| formula | symmetry | system | method | remark | result |
|---|---|---|---|---|---|
| Ba1 Ca1 Hf2 O6 | Fm3̄m | - | DFT (PBEsol) | doubtful | hole mass (harmonic mean over directions) 1.186 m_e |
| CdZnSi2O6 | R3 | +4.5% biaxial strain in the (0001) plane | PBE+D3(BJ) | doubtful | hole mass (harmonic mean over directions) 2.052 m_e |
| C8 Si1 Sn1 | P1 | P1 atomic arrangement with 80% mixed pairs | DFT (PBE) | doubtful | hole mass (harmonic mean over directions) 0.715 m_e |
| Hf1 O6 Sn1 Sr2 | C2/m | - | optB88-vdW | doubtful | hole mass (harmonic mean over directions) 2.165 m_e |
| Sn2CO6 | C222 | - | DFT (PBE) | doubtful | hole mass (harmonic mean over directions) 4.812 m_e |
| Cd2 Mg1 O4 Zn1 | Pm | +3% uniaxial deformation along [001], cell otherwise fixed | DFT (PBEsol) | - | hole mass (harmonic mean over directions) 0.325 m_e; uniaxial stress, positive in tension 5.443 GPa |
| Al1 B1 N2 | P3m1 | +2% (0001) biaxial strain, out-of-plane dimension fixed | GLLB-SC | - | hole mass (harmonic mean over directions) 0.971 m_e |
| Li5 P3 Zr1 | C2/c | - | DFT (PBE) | doubtful | hole mass (harmonic mean over directions) 0.581 m_e |
| Al2 As1 Sb1 | P4̄m2 | -3% uniaxial deformation along [100], cell otherwise fixed | rVV10 | - | hole mass (harmonic mean over directions) 0.190 m_e |
| Al4Te2SeS | P3m1 | - | SCAN | - | hole mass (harmonic mean over directions) 0.348 m_e |
| Al3 N2 P1 | Amm2 | - | PBE+D3(BJ)+SOC | doubtful | hole mass (harmonic mean over directions) 0.477 m_e |
| Nb1 O4 Sc1 | Cmmm | - | mBJ | - | hole mass (harmonic mean over directions) 2.377 m_e |